## cubic TaRuRhGa (F-43m, No. 216)
PBEsol results
calculated energy gap: 0.00 eV

## rhombohedral Sn2HfSiO6 (R3, No. 146), -3% biaxial strain in the (0001) plane, other dimensions held
evGW0@r2SCAN results
calculated energy gap: 2.85 eV